DFT results

1. 4H-SiC (space group P63mc), C on Si's site next to S on C's site, 4H polytype, charge 0, Cs symmetry, atom: the defect's C, with 3 C as neighbours: HSE06 at r²SCAN's lattice Einstein frequency along the stiffest axis (all other atoms fixed) 764 cm⁻¹